Calculated properties

1. O vacancy near the interface of SiO₂ deposited on the polar faces of GaN, N-face (0001̄) GaN/a-SiO₂ interface 2, site 1.4 Å into the SiO₂, bonded to 2 Si: TASK (remark: one site in one model; a metastable level in HSE06; the same calculation in HSE06 missed its lab check) +1/0 CTL relative to the GaN VBM 0.87 eV
2. Ga vacancy near the interface of Al2O3 on GaN(0001), 6.1 Å into GaN from interface 1, Ga-polarity (0001) face of GaN touching Al₂O₃, 4 bonds to N: r2SCAN (remark: one site in one model; the same calculation in HSE06 missed its lab check) 0/-1 CTL relative to the GaN VBM 0.97 eV, -1/-2 CTL relative to the GaN VBM 1.37 eV, -2/-3 CTL relative to the GaN VBM 1.74 eV